Computed values

Crystal	Case	Functional	Bader charge of Hf (ground state) [e]	Change in the Bader charge of Hf (from the perfect crystal) [e]
monoclinic HfO2	hafnium–oxygen divacancy, charge -2, on the O site with 3 Hf at 2.04 to 2.14 Å, atom: Hf with 7 O at 2.00 to 2.34 Å, 3.3 Å from the defect	r2SCAN	2.63	-0.02